Crystal & System & Method & Remark & in-plane IR intensity per cell (x + y) [km/mol] \\
\hline
α-cristobalite SiO2(101) with 4.9 single silanols per nm² & band of the bend of OH bonded to Si (mixed with the Si-O stretch of OH bonded to Si; motion of the slab's own bonds; 2 modes per cell) at the reacting site before the step O-H* + HfI4 → O-HfI3* + HI, 1.6 nm² cell & PBEsol & not checked against measurements; rough, from few k-points & 210 \\